Formula, Space group, System, Functional, Atomic spin population (Voronoi partitioning) [electrons]
monoclinic HfO2, P21/c, "N on O's site next to Sr on Hf's site, charge +2, spin 1/2, on the O site with 3 Hf at a mean 2.08 Å, about C1 symmetry, nucleus: Hf with 7 O at 2.05 to 2.25 Å and 1 N at 2.91 Å, 2.91 Å from the atom with the most spin", r2SCAN on HSE06 geometries, 0.007